Computed values

## Sc3Zr3RhTe2 (space group P-62m, hexagonal)
DFT-r2SCAN results
reflectivity for light of wavelength 450 nm: 48 %
reflectivity for light of wavelength 550 nm: 54 %
reflectivity for light of wavelength 633 nm: 56 %
reflectivity for light of wavelength 650 nm: 57 %